Relaxed structures from a DFT study of these cases:
- a 2-atom Mn cluster on bare Si(100), with buckled dimers (p(2×2))
- a single Mn adatom on bare Si(100), with buckled dimers (p(2×2))
- a 3-atom Mn cluster on bare Si(100), with buckled dimers (p(2×2))
- a 4-atom Mn cluster on bare Si(100), with buckled dimers (p(2×2))
- a 5-atom Mn cluster on bare Si(100), with buckled dimers (p(2×2))
- a 6-atom Mn cluster on bare Si(100), with buckled dimers (p(2×2))

They can include metastable forms and reference structures, such as a clean host or a free molecule. Learned potentials proposed many of the starting structures, and made any amorphous part.

A slab (H16MnSi56, net moment 5 μB), relaxed in r2SCAN+rVV10 with the first 32 atoms held:
73
Lattice="10.8715 0 0 0 10.8715 0 0 0 27.7" pbc="T T F"
H 0.814 0.798 2.007
H 6.227 0.815 2
H 1.92 1.904 2.007
H 7.338 1.927 2
H 3.515 3.532 2.007
H 8.969 3.509 2
H 4.622 4.638 2.007
H 10.08 4.621 2
H 6.25 6.233 2.007
H 0.791 6.251 2
H 7.356 7.34 2.007
H 1.903 7.362 2
H 3.533 8.945 2
H 8.951 8.968 2.007
H 4.644 10.056 2
H 10.057 10.074 2.007
Si 0 0 2.928
Si 5.436 0 2.928
Si 2.718 2.718 2.928
Si 8.154 2.718 2.928
Si 0 5.436 2.928
Si 5.436 5.436 2.928
Si 2.718 8.154 2.928
Si 8.154 8.154 2.928
Si 4.077 1.359 4.287
Si 9.513 1.359 4.287
Si 1.359 4.077 4.287
Si 6.795 4.077 4.287
Si 4.077 6.795 4.287
Si 9.513 6.795 4.287
Si 1.359 9.513 4.287
Si 6.795 9.513 4.287
Si 5.493 2.672 5.642
Si 10.815 2.766 5.648
Si 2.711 5.444 5.646
Si 0.045 8.119 5.647
Si 2.725 10.855 5.64
Si 8.155 0.011 5.652
Si 8.155 5.429 5.654
Si 5.396 8.183 5.65
Si 1.339 1.382 6.889
Si 4.123 4.065 6.894
Si 6.766 6.803 6.938
Si 9.543 9.502 6.924
Si 6.834 1.345 7.098
Si 9.468 4.094 7.107
Si 1.371 6.773 7.089
Si 4.053 9.524 7.083
Si 2.718 2.73 8.17
Si 8.16 8.161 8.24
Si 0.006 0.037 8.265
Si 5.408 5.439 8.284
Si 10.845 5.443 8.488
Si 2.718 8.144 8.494
Si 5.454 10.859 8.465
Si 8.121 2.74 8.558
Si 1.464 4.023 9.641
Si 4.093 1.497 9.662
Si 9.63 1.374 9.815
Si 6.582 4.063 9.849
Si 4.201 6.796 9.758
Si 9.488 6.926 9.769
Si 6.792 9.384 9.76
Si 1.189 9.453 9.759
Si 2.089 0.612 10.375
Si 7.412 6.138 10.519
Si 8.845 10.167 10.528
Si 3.122 5.084 10.938
Si 0.597 2.283 11.045
Si 4.783 3.2 11.18
Si 5.855 7.737 11.195
Si 10.411 8.571 11.239
Mn 2.502 3.336 12.429

A slab (H16MnSi56, net moment 5 μB), relaxed in r2SCAN+rVV10 with the first 32 atoms held:
73
Lattice="10.8715 0 0 0 10.8715 0 0 0 27.7" pbc="T T F"
H 0.814 0.798 2.007
H 6.227 0.815 2
H 1.92 1.904 2.007
H 7.338 1.927 2
H 3.515 3.532 2.007
H 8.969 3.509 2
H 4.622 4.638 2.007
H 10.08 4.621 2
H 6.25 6.233 2.007
H 0.791 6.251 2
H 7.356 7.34 2.007
H 1.903 7.362 2
H 3.533 8.945 2
H 8.951 8.968 2.007
H 4.644 10.056 2
H 10.057 10.074 2.007
Si 0 0 2.928
Si 5.436 0 2.928
Si 2.718 2.718 2.928
Si 8.154 2.718 2.928
Si 0 5.436 2.928
Si 5.436 5.436 2.928
Si 2.718 8.154 2.928
Si 8.154 8.154 2.928
Si 4.077 1.359 4.287
Si 9.513 1.359 4.287
Si 1.359 4.077 4.287
Si 6.795 4.077 4.287
Si 4.077 6.795 4.287
Si 9.513 6.795 4.287
Si 1.359 9.513 4.287
Si 6.795 9.513 4.287
Si 8.14 0.025 5.644
Si 5.479 2.679 5.65
Si 10.828 2.753 5.645
Si 0.043 8.111 5.645
Si 5.389 8.199 5.641
Si 2.717 5.439 5.654
Si 8.16 5.432 5.654
Si 2.721 10.862 5.651
Si 1.334 1.376 6.921
Si 4.112 4.06 6.931
Si 6.753 6.815 6.912
Si 9.522 9.497 6.891
Si 6.817 1.351 7.103
Si 9.494 4.087 7.089
Si 1.386 6.774 7.092
Si 4.058 9.535 7.089
Si 2.715 2.713 8.245
Si 8.134 8.184 8.207
Si 10.864 10.842 8.247
Si 5.467 5.417 8.275
Si 5.432 0.004 8.495
Si 8.152 2.734 8.522
Si 0.01 5.422 8.481
Si 2.754 8.127 8.499
Si 9.413 6.873 9.63
Si 1.287 9.513 9.749
Si 9.661 1.371 9.764
Si 4.104 1.509 9.774
Si 1.364 3.939 9.768
Si 6.699 4.123 9.796
Si 4.264 6.806 9.782
Si 6.735 9.344 9.756
Si 2.052 0.713 10.513
Si 3.436 4.751 10.489
Si 8.751 10.227 10.461
Si 7.637 5.955 10.964
Si 10.382 8.597 11.018
Si 0.45 2.277 11.226
Si 5.011 3.177 11.204
Si 5.908 7.702 11.269
Mn 9.361 6.809 12.425

A slab (H16MnSi56, net moment 3 μB), relaxed in r2SCAN+rVV10 with the first 32 atoms held:
73
Lattice="10.8715 0 0 0 10.8715 0 0 0 27.7" pbc="T T F"
H 0.814 0.798 2.007
H 6.227 0.815 2
H 1.92 1.904 2.007
H 7.338 1.927 2
H 3.515 3.532 2.007
H 8.969 3.509 2
H 4.622 4.638 2.007
H 10.08 4.621 2
H 6.25 6.233 2.007
H 0.791 6.251 2
H 7.356 7.34 2.007
H 1.903 7.362 2
H 3.533 8.945 2
H 8.951 8.968 2.007
H 4.644 10.056 2
H 10.057 10.074 2.007
Si 0 0 2.928
Si 5.436 0 2.928
Si 2.718 2.718 2.928
Si 8.154 2.718 2.928
Si 0 5.436 2.928
Si 5.436 5.436 2.928
Si 2.718 8.154 2.928
Si 8.154 8.154 2.928
Si 4.077 1.359 4.287
Si 9.513 1.359 4.287
Si 1.359 4.077 4.287
Si 6.795 4.077 4.287
Si 4.077 6.795 4.287
Si 9.513 6.795 4.287
Si 1.359 9.513 4.287
Si 6.795 9.513 4.287
Si 8.124 0.018 5.638
Si 5.464 2.679 5.649
Si 10.833 2.766 5.639
Si 2.706 5.441 5.647
Si 8.165 5.431 5.647
Si 0.038 8.107 5.64
Si 5.409 8.192 5.649
Si 2.748 10.854 5.637
Si 1.364 1.385 6.875
Si 4.08 4.053 6.931
Si 6.793 6.82 6.93
Si 9.509 9.488 6.876
Si 6.79 1.34 7.101
Si 9.495 4.103 7.096
Si 1.376 6.769 7.096
Si 4.082 9.532 7.1
Si 0 0.002 8.118
Si 5.436 5.436 8.237
Si 2.716 2.689 8.262
Si 8.156 8.183 8.263
Si 5.436 0 8.549
Si 8.131 2.735 8.477
Si 0.001 5.435 8.527
Si 2.741 8.137 8.477
Si 9.633 1.3 9.607
Si 1.241 9.575 9.605
Si 4.048 1.498 9.8
Si 1.389 3.952 9.788
Si 6.644 4.077 9.771
Si 4.228 6.795 9.771
Si 9.482 6.915 9.787
Si 6.823 9.373 9.8
Si 3.459 4.728 10.523
Si 7.411 6.143 10.525
Si 2.13 0.531 10.763
Si 8.739 10.345 10.761
Si 0.423 2.2 11.039
Si 10.441 8.679 11.026
Si 5.01 3.145 11.227
Si 5.861 7.727 11.228
Mn -0.001 10.869 12.111

A slab (H16MnSi56, net moment 4 μB), relaxed in PBEsol with the first 32 atoms held:
73
Lattice="10.8715 0 0 0 10.8715 0 0 0 27.7" pbc="T T F"
H 0.814 0.798 2.007
H 6.227 0.815 2
H 1.92 1.904 2.007
H 7.338 1.927 2
H 3.515 3.532 2.007
H 8.969 3.509 2
H 4.622 4.638 2.007
H 10.08 4.621 2
H 6.25 6.233 2.007
H 0.791 6.251 2
H 7.356 7.34 2.007
H 1.903 7.362 2
H 3.533 8.945 2
H 8.951 8.968 2.007
H 4.644 10.056 2
H 10.057 10.074 2.007
Si 0 0 2.928
Si 5.436 0 2.928
Si 2.718 2.718 2.928
Si 8.154 2.718 2.928
Si 0 5.436 2.928
Si 5.436 5.436 2.928
Si 2.718 8.154 2.928
Si 8.154 8.154 2.928
Si 4.077 1.359 4.287
Si 9.513 1.359 4.287
Si 1.359 4.077 4.287
Si 6.795 4.077 4.287
Si 4.077 6.795 4.287
Si 9.513 6.795 4.287
Si 1.359 9.513 4.287
Si 6.795 9.513 4.287
Si 8.124 0.024 5.63
Si 5.465 2.685 5.644
Si 10.83 2.766 5.636
Si 2.71 5.442 5.644
Si 8.162 5.431 5.644
Si 0.042 8.106 5.636
Si 5.407 8.187 5.644
Si 2.748 10.848 5.629
Si 1.372 1.386 6.868
Si 4.089 4.062 6.93
Si 6.784 6.81 6.93
Si 9.5 9.486 6.868
Si 6.794 1.341 7.084
Si 9.488 4.099 7.087
Si 1.383 6.773 7.087
Si 4.078 9.531 7.084
Si 0 0 8.098
Si 2.723 2.699 8.24
Si 8.148 8.174 8.241
Si 5.436 5.436 8.255
Si 5.436 0 8.502
Si 8.112 2.745 8.47
Si 0 5.436 8.487
Si 2.76 8.127 8.47
Si 9.661 1.337 9.585
Si 1.21 9.534 9.585
Si 1.411 3.98 9.73
Si 9.46 6.892 9.73
Si 4.116 1.534 9.768
Si 6.628 4.059 9.78
Si 4.244 6.814 9.781
Si 6.755 9.338 9.768
Si 2.068 0.662 10.419
Si 3.482 4.732 10.431
Si 7.389 6.141 10.431
Si 8.801 10.212 10.425
Si 0.432 2.281 11.058
Si 10.439 8.591 11.058
Si 5.001 3.154 11.276
Si 5.87 7.719 11.276
Mn 10.87 0 11.636

A slab (H16MnSi56, net moment 3 μB), relaxed in rev-vdW-DF2 with the first 32 atoms held:
73
Lattice="10.8715 0 0 0 10.8715 0 0 0 27.7" pbc="T T F"
H 0.814 0.798 2.007
H 6.227 0.815 2
H 1.92 1.904 2.007
H 7.338 1.927 2
H 3.515 3.532 2.007
H 8.969 3.509 2
H 4.622 4.638 2.007
H 10.08 4.621 2
H 6.25 6.233 2.007
H 0.791 6.251 2
H 7.356 7.34 2.007
H 1.903 7.362 2
H 3.533 8.945 2
H 8.951 8.968 2.007
H 4.644 10.056 2
H 10.057 10.074 2.007
Si 0 0 2.928
Si 5.436 0 2.928
Si 2.718 2.718 2.928
Si 8.154 2.718 2.928
Si 0 5.436 2.928
Si 5.436 5.436 2.928
Si 2.718 8.154 2.928
Si 8.154 8.154 2.928
Si 4.077 1.359 4.287
Si 9.513 1.359 4.287
Si 1.359 4.077 4.287
Si 6.795 4.077 4.287
Si 4.077 6.795 4.287
Si 9.513 6.795 4.287
Si 1.359 9.513 4.287
Si 6.795 9.513 4.287
Si 8.132 0.017 5.65
Si 2.739 10.856 5.65
Si 5.461 2.681 5.651
Si 10.841 2.755 5.66
Si 2.707 5.44 5.652
Si 8.165 5.432 5.652
Si 0.031 8.117 5.66
Si 5.412 8.191 5.652
Si 1.368 1.374 6.93
Si 4.083 4.055 6.944
Si 6.789 6.817 6.945
Si 9.504 9.498 6.929
Si 6.787 1.34 7.102
Si 9.502 4.111 7.105
Si 1.37 6.761 7.105
Si 4.085 9.532 7.102
Si 0 0 8.211
Si 2.731 2.693 8.292
Si 5.436 5.436 8.259
Si 8.143 8.179 8.293
Si 8.098 2.767 8.476
Si 0 5.436 8.546
Si 2.774 8.106 8.476
Si 5.436 0 8.552
Si 9.545 1.329 9.625
Si 1.327 9.544 9.626
Si 4.11 1.534 9.826
Si 1.328 3.885 9.808
Si 6.657 4.112 9.806
Si 4.214 6.759 9.805
Si 9.545 6.985 9.809
Si 6.762 9.338 9.826
Si 3.404 4.686 10.544
Si 7.468 6.185 10.544
Si 2.207 0.602 10.816
Si 8.662 10.275 10.82
Mn 10.87 0 11.069
Si 0.32 2.325 11.295
Si 5.039 3.172 11.312
Si 5.833 7.699 11.31
Si 10.553 8.547 11.295

A slab (H16Mn2Si56), relaxed in r2SCAN+rVV10 with the first 32 atoms held:
74
Lattice="10.8715 0 0 0 10.8715 0 0 0 27.7" pbc="T T F"
H 0.814 0.798 2.007
H 6.227 0.815 2
H 1.92 1.904 2.007
H 7.338 1.927 2
H 3.515 3.532 2.007
H 8.969 3.509 2
H 4.622 4.638 2.007
H 10.08 4.621 2
H 6.25 6.233 2.007
H 0.791 6.251 2
H 7.356 7.34 2.007
H 1.903 7.362 2
H 3.533 8.945 2
H 8.951 8.968 2.007
H 4.644 10.056 2
H 10.057 10.074 2.007
Si 0 0 2.928
Si 5.436 0 2.928
Si 2.718 2.718 2.928
Si 8.154 2.718 2.928
Si 0 5.436 2.928
Si 5.436 5.436 2.928
Si 2.718 8.154 2.928
Si 8.154 8.154 2.928
Si 4.077 1.359 4.287
Si 9.513 1.359 4.287
Si 1.359 4.077 4.287
Si 6.795 4.077 4.287
Si 4.077 6.795 4.287
Si 9.513 6.795 4.287
Si 1.359 9.513 4.287
Si 6.795 9.513 4.287
Si 8.135 0.029 5.644
Si 5.472 2.689 5.645
Si 10.846 2.738 5.646
Si 8.163 5.424 5.647
Si 2.703 5.459 5.645
Si 0.029 8.134 5.646
Si 5.401 8.178 5.648
Si 2.739 10.837 5.643
Si 1.348 1.333 6.91
Si 4.105 4.087 6.909
Si 6.772 6.796 6.929
Si 9.512 9.52 6.912
Si 6.801 1.355 7.095
Si 9.499 4.077 7.068
Si 1.381 6.812 7.082
Si 4.064 9.506 7.094
Si 2.747 2.691 8.174
Si 8.13 8.19 8.224
Si 5.402 5.461 8.286
Si 0 10.852 8.269
Si 10.867 5.443 8.429
Si 8.152 2.724 8.5
Si 2.746 8.139 8.532
Si 5.455 10.844 8.484
Si 1.437 3.971 9.589
Si 9.418 6.873 9.63
Si 3.994 1.377 9.717
Si 9.628 1.358 9.771
Si 6.793 4.207 9.777
Si 4.202 6.761 9.818
Si 6.725 9.318 9.79
Si 1.288 9.559 9.764
Si 4.72 3.431 10.525
Si 8.758 10.181 10.493
Si 2.134 0.579 10.888
Si 3.078 5.031 11.037
Si 7.629 6.025 11.011
Si 10.419 8.567 11.025
Si 0.489 2.31 11.086
Si 5.832 7.714 11.306
Mn 0.744 4.638 12.041
Mn 9.647 6.558 12.321

A slab (H16Mn2Si56), relaxed in r2SCAN+rVV10 with the first 32 atoms held:
74
Lattice="10.8715 0 0 0 10.8715 0 0 0 27.7" pbc="T T F"
H 0.814 0.798 2.007
H 6.227 0.815 2
H 1.92 1.904 2.007
H 7.338 1.927 2
H 3.515 3.532 2.007
H 8.969 3.509 2
H 4.622 4.638 2.007
H 10.08 4.621 2
H 6.25 6.233 2.007
H 0.791 6.251 2
H 7.356 7.34 2.007
H 1.903 7.362 2
H 3.533 8.945 2
H 8.951 8.968 2.007
H 4.644 10.056 2
H 10.057 10.074 2.007
Si 0 0 2.928
Si 5.436 0 2.928
Si 2.718 2.718 2.928
Si 8.154 2.718 2.928
Si 0 5.436 2.928
Si 5.436 5.436 2.928
Si 2.718 8.154 2.928
Si 8.154 8.154 2.928
Si 4.077 1.359 4.287
Si 9.513 1.359 4.287
Si 1.359 4.077 4.287
Si 6.795 4.077 4.287
Si 4.077 6.795 4.287
Si 9.513 6.795 4.287
Si 1.359 9.513 4.287
Si 6.795 9.513 4.287
Si 8.128 0.018 5.641
Si 5.464 2.679 5.647
Si 10.837 2.758 5.639
Si 2.705 5.442 5.645
Si 8.167 5.43 5.644
Si 0.035 8.114 5.639
Si 5.408 8.194 5.646
Si 2.744 10.854 5.641
Si 1.357 1.376 6.892
Si 4.078 4.051 6.928
Si 6.795 6.821 6.926
Si 9.515 9.496 6.893
Si 6.792 1.343 7.097
Si 9.495 4.094 7.085
Si 1.378 6.778 7.085
Si 4.08 9.529 7.098
Si 0.001 0 8.164
Si 5.436 5.437 8.233
Si 2.719 2.685 8.261
Si 8.151 8.188 8.26
Si 5.436 0 8.536
Si 8.143 2.729 8.477
Si 0 5.436 8.491
Si 2.73 8.143 8.478
Si 9.597 1.266 9.629
Si 1.276 9.606 9.631
Si 4.047 1.487 9.784
Si 1.383 3.971 9.763
Si 6.652 4.079 9.759
Si 4.221 6.794 9.761
Si 9.488 6.9 9.762
Si 6.825 9.384 9.786
Si 3.452 4.729 10.511
Si 7.418 6.144 10.511
Si 2.249 0.48 10.928
Si 8.627 10.39 10.926
Si 0.501 2.157 10.979
Si 10.374 8.71 10.979
Si 5.007 3.147 11.197
Si 5.863 7.728 11.202
Mn 9.818 0.987 12.441
Mn 1.025 9.912 12.448

A slab (H16Mn2Si56, net moment 8 μB), relaxed in r2SCAN+rVV10 with the first 32 atoms held:
74
Lattice="10.8715 0 0 0 10.8715 0 0 0 27.7" pbc="T T F"
H 0.814 0.798 2.007
H 6.227 0.815 2
H 1.92 1.904 2.007
H 7.338 1.927 2
H 3.515 3.532 2.007
H 8.969 3.509 2
H 4.622 4.638 2.007
H 10.08 4.621 2
H 6.25 6.233 2.007
H 0.791 6.251 2
H 7.356 7.34 2.007
H 1.903 7.362 2
H 3.533 8.945 2
H 8.951 8.968 2.007
H 4.644 10.056 2
H 10.057 10.074 2.007
Si 0 0 2.928
Si 5.436 0 2.928
Si 2.718 2.718 2.928
Si 8.154 2.718 2.928
Si 0 5.436 2.928
Si 5.436 5.436 2.928
Si 2.718 8.154 2.928
Si 8.154 8.154 2.928
Si 4.077 1.359 4.287
Si 9.513 1.359 4.287
Si 1.359 4.077 4.287
Si 6.795 4.077 4.287
Si 4.077 6.795 4.287
Si 9.513 6.795 4.287
Si 1.359 9.513 4.287
Si 6.795 9.513 4.287
Si 2.719 -0.001 5.644
Si 8.161 0.009 5.645
Si 5.462 2.708 5.645
Si 10.828 2.762 5.645
Si 2.71 5.429 5.645
Si 8.178 5.412 5.643
Si 0.011 8.128 5.646
Si 5.408 8.182 5.634
Si 1.333 1.385 6.91
Si 6.79 6.8 6.889
Si 4.079 4.06 6.955
Si 9.53 9.511 6.955
Si 6.9 1.441 7.052
Si 9.501 4.089 7.118
Si 1.278 6.69 7.052
Si 4.067 9.523 7.061
Si 5.476 5.432 8.229
Si 8.158 8.114 8.229
Si 0.029 0.009 8.261
Si 2.709 2.689 8.261
Si 5.535 0.11 8.399
Si 2.608 8.055 8.399
Si 8.2 2.754 8.589
Si 10.836 5.391 8.589
Si 4.033 1.458 9.738
Si 4.167 6.755 9.688
Si 6.834 9.423 9.688
Si 1.261 9.557 9.738
Mn 3.999 9.592 9.732
Si 9.745 1.365 9.837
Si 1.353 3.845 9.837
Si 6.677 4.179 9.809
Si 9.411 6.913 9.809
Si 3.411 4.68 10.497
Si 8.91 10.179 10.497
Si 7.497 6.093 10.963
Si 2.45 0.268 11.129
Si 5.009 3.127 11.136
Si 10.463 8.581 11.136
Si 5.716 7.873 11.159
Si 0.619 2.099 11.354
Mn 4.086 9.502 12.314

A slab (H16Mn2Si56), relaxed in r2SCAN+rVV10 with the first 32 atoms held:
74
Lattice="10.8715 0 0 0 10.8715 0 0 0 27.7" pbc="T T F"
H 0.814 0.798 2.007
H 6.227 0.815 2
H 1.92 1.904 2.007
H 7.338 1.927 2
H 3.515 3.532 2.007
H 8.969 3.509 2
H 4.622 4.638 2.007
H 10.08 4.621 2
H 6.25 6.233 2.007
H 0.791 6.251 2
H 7.356 7.34 2.007
H 1.903 7.362 2
H 3.533 8.945 2
H 8.951 8.968 2.007
H 4.644 10.056 2
H 10.057 10.074 2.007
Si 0 0 2.928
Si 5.436 0 2.928
Si 2.718 2.718 2.928
Si 8.154 2.718 2.928
Si 0 5.436 2.928
Si 5.436 5.436 2.928
Si 2.718 8.154 2.928
Si 8.154 8.154 2.928
Si 4.077 1.359 4.287
Si 9.513 1.359 4.287
Si 1.359 4.077 4.287
Si 6.795 4.077 4.287
Si 4.077 6.795 4.287
Si 9.513 6.795 4.287
Si 1.359 9.513 4.287
Si 6.795 9.513 4.287
Si 5.453 2.688 5.647
Si 10.851 2.739 5.627
Si 2.721 5.447 5.648
Si 8.149 5.441 5.635
Si 0.03 8.137 5.647
Si 5.393 8.197 5.647
Si 2.743 10.847 5.646
Si 8.143 10.869 5.649
Si 1.355 1.364 6.896
Si 4.096 4.074 6.949
Si 6.77 6.82 6.914
Si 9.516 9.494 6.949
Si 9.502 4.088 7.014
Si 6.737 1.277 7.07
Si 1.441 6.853 7.07
Si 4.066 9.524 7.121
Si 2.72 2.685 8.232
Si 0.034 10.87 8.232
Si 5.478 5.428 8.263
Si 8.162 8.112 8.263
Si 8.089 2.666 8.385
Si 0.053 5.501 8.384
Si 2.758 8.179 8.582
Si 5.411 10.832 8.582
Si 9.594 1.316 9.696
Si 1.402 3.996 9.695
Si 9.483 6.874 9.75
Si 3.991 1.484 9.807
Si 6.716 4.107 9.75
Mn 9.499 4.091 9.783
Si 4.303 6.789 9.829
Si 6.801 9.287 9.829
Si 1.234 9.599 9.807
Si 3.482 4.734 10.51
Si 8.856 10.108 10.51
Si 2.088 0.631 10.946
Si 0.325 2.394 11.128
Si 7.864 5.726 11.093
Si 5.042 3.139 11.151
Si 10.451 8.548 11.151
Si 6.066 7.524 11.31
Mn 9.504 4.088 12.208

A slab (H16Mn2Si56), relaxed in PBEsol with the first 32 atoms held:
74
Lattice="10.8715 0 0 0 10.8715 0 0 0 27.7" pbc="T T F"
H 0.814 0.798 2.007
H 6.227 0.815 2
H 1.92 1.904 2.007
H 7.338 1.927 2
H 3.515 3.532 2.007
H 8.969 3.509 2
H 4.622 4.638 2.007
H 10.08 4.621 2
H 6.25 6.233 2.007
H 0.791 6.251 2
H 7.356 7.34 2.007
H 1.903 7.362 2
H 3.533 8.945 2
H 8.951 8.968 2.007
H 4.644 10.056 2
H 10.057 10.074 2.007
Si 0 0 2.928
Si 5.436 0 2.928
Si 2.718 2.718 2.928
Si 8.154 2.718 2.928
Si 0 5.436 2.928
Si 5.436 5.436 2.928
Si 2.718 8.154 2.928
Si 8.154 8.154 2.928
Si 4.077 1.359 4.287
Si 9.513 1.359 4.287
Si 1.359 4.077 4.287
Si 6.795 4.077 4.287
Si 4.077 6.795 4.287
Si 9.513 6.795 4.287
Si 1.359 9.513 4.287
Si 6.795 9.513 4.287
Si 8.135 0.014 5.635
Si 5.465 2.676 5.645
Si 10.833 2.764 5.639
Si 2.705 5.441 5.639
Si 8.167 5.431 5.639
Si 0.038 8.108 5.64
Si 5.407 8.196 5.645
Si 2.737 10.858 5.635
Si 1.35 1.378 6.892
Si 4.072 4.05 6.921
Si 6.8 6.822 6.921
Si 9.521 9.494 6.892
Si 6.806 1.342 7.083
Si 9.497 4.108 7.082
Si 1.375 6.764 7.083
Si 4.066 9.53 7.083
Si 0 0 8.172
Si 5.436 5.436 8.214
Si 2.711 2.693 8.261
Si 8.161 8.18 8.261
Si 5.436 0 8.496
Si 8.144 2.743 8.46
Si 0 5.436 8.507
Si 2.728 8.129 8.46
Si 9.567 1.265 9.623
Si 1.305 9.608 9.623
Si 4.113 1.536 9.738
Si 6.654 4.088 9.732
Si 4.218 6.784 9.732
Si 6.758 9.336 9.738
Si 1.353 3.94 9.789
Si 9.518 6.933 9.789
Si 3.459 4.693 10.439
Si 7.413 6.179 10.439
Si 2.355 0.468 10.858
Si 8.516 10.405 10.856
Si 0.547 2.041 10.951
Si 10.324 8.833 10.95
Si 5.036 3.162 11.212
Si 5.835 7.71 11.212
Mn 9.953 0.727 12.271
Mn 0.92 10.142 12.272

A slab (H16Mn2Si56), relaxed in rev-vdW-DF2 with the first 32 atoms held:
74
Lattice="10.8715 0 0 0 10.8715 0 0 0 27.7" pbc="T T F"
H 0.814 0.798 2.007
H 6.227 0.815 2
H 1.92 1.904 2.007
H 7.338 1.927 2
H 3.515 3.532 2.007
H 8.969 3.509 2
H 4.622 4.638 2.007
H 10.08 4.621 2
H 6.25 6.233 2.007
H 0.791 6.251 2
H 7.356 7.34 2.007
H 1.903 7.362 2
H 3.533 8.945 2
H 8.951 8.968 2.007
H 4.644 10.056 2
H 10.057 10.074 2.007
Si 0 0 2.928
Si 5.436 0 2.928
Si 2.718 2.718 2.928
Si 8.154 2.718 2.928
Si 0 5.436 2.928
Si 5.436 5.436 2.928
Si 2.718 8.154 2.928
Si 8.154 8.154 2.928
Si 4.077 1.359 4.287
Si 9.513 1.359 4.287
Si 1.359 4.077 4.287
Si 6.795 4.077 4.287
Si 4.077 6.795 4.287
Si 9.513 6.795 4.287
Si 1.359 9.513 4.287
Si 6.795 9.513 4.287
Si 8.131 0.016 5.651
Si 5.463 2.68 5.657
Si 10.837 2.757 5.651
Si 2.707 5.441 5.653
Si 8.165 5.432 5.653
Si 0.035 8.115 5.651
Si 5.409 8.192 5.657
Si 2.741 10.857 5.651
Si 1.354 1.375 6.919
Si 4.077 4.052 6.949
Si 6.795 6.82 6.949
Si 9.518 9.497 6.919
Si 6.795 1.343 7.111
Si 9.494 4.097 7.1
Si 1.378 6.775 7.1
Si 4.077 9.53 7.111
Si 0 0 8.209
Si 2.719 2.687 8.293
Si 5.436 5.436 8.263
Si 8.152 8.186 8.293
Si 8.138 2.737 8.497
Si 0 5.436 8.517
Si 2.734 8.135 8.497
Si 5.436 0 8.554
Si 9.58 1.276 9.671
Si 1.293 9.597 9.671
Si 4.071 1.503 9.816
Si 1.377 3.972 9.807
Si 6.649 4.076 9.797
Si 4.223 6.796 9.797
Si 9.495 6.901 9.806
Si 6.801 9.369 9.816
Si 3.458 4.722 10.559
Si 7.415 6.15 10.559
Si 2.272 0.476 10.954
Si 0.506 2.136 11.015
Si 10.366 8.737 11.014
Si 8.6 10.396 10.954
Si 5.03 3.133 11.288
Si 5.842 7.739 11.288
Mn 9.943 0.834 12.437
Mn 0.928 10.039 12.437

A slab (H16Mn2Si56, net moment 8 μB), relaxed in PBEsol with the first 32 atoms held:
74
Lattice="10.8715 0 0 0 10.8715 0 0 0 27.7" pbc="T T F"
H 0.814 0.798 2.007
H 6.227 0.815 2
H 1.92 1.904 2.007
H 7.338 1.927 2
H 3.515 3.532 2.007
H 8.969 3.509 2
H 4.622 4.638 2.007
H 10.08 4.621 2
H 6.25 6.233 2.007
H 0.791 6.251 2
H 7.356 7.34 2.007
H 1.903 7.362 2
H 3.533 8.945 2
H 8.951 8.968 2.007
H 4.644 10.056 2
H 10.057 10.074 2.007
Si 0 0 2.928
Si 5.436 0 2.928
Si 2.718 2.718 2.928
Si 8.154 2.718 2.928
Si 0 5.436 2.928
Si 5.436 5.436 2.928
Si 2.718 8.154 2.928
Si 8.154 8.154 2.928
Si 4.077 1.359 4.287
Si 9.513 1.359 4.287
Si 1.359 4.077 4.287
Si 6.795 4.077 4.287
Si 4.077 6.795 4.287
Si 9.513 6.795 4.287
Si 1.359 9.513 4.287
Si 6.795 9.513 4.287
Si 2.719 0 5.636
Si 8.161 0.003 5.644
Si 5.465 2.704 5.645
Si 10.823 2.767 5.64
Si 2.715 5.429 5.644
Si 8.174 5.416 5.638
Si 0.014 8.124 5.645
Si 5.402 8.188 5.628
Si 1.331 1.387 6.896
Si 6.785 6.805 6.883
Si 6.896 1.429 7.05
Si 4.077 4.052 6.956
Si 1.289 6.694 7.05
Si 4.062 9.528 7.038
Si 9.538 9.513 6.956
Si 9.495 4.094 7.104
Si 5.462 5.453 8.23
Si 8.137 8.127 8.23
Si 0.038 0.009 8.254
Si 2.709 2.68 8.254
Si 5.498 0.096 8.363
Si 2.622 8.092 8.363
Si 8.213 2.742 8.567
Si 10.848 5.377 8.567
Si 4.036 1.435 9.717
Si 4.138 6.788 9.668
Si 6.802 9.452 9.668
Si 1.283 9.554 9.717
Mn 4.026 9.564 9.689
Si 9.768 1.382 9.825
Si 1.336 3.822 9.825
Si 6.649 4.114 9.788
Si 9.476 6.941 9.788
Si 3.409 4.679 10.408
Si 8.911 10.181 10.408
Si 7.385 6.205 10.565
Si 2.488 0.231 11.081
Si 4.973 3.109 11.15
Si 5.687 7.903 11.121
Si 10.48 8.616 11.15
Si 0.669 2.049 11.349
Mn 4.083 9.507 12.196
